Simulation summary

At the PET-OMat-S (machine-learned potential) level, Sc2MnRh3 in Cmmm shows an E_form of -0.7 eV/atom.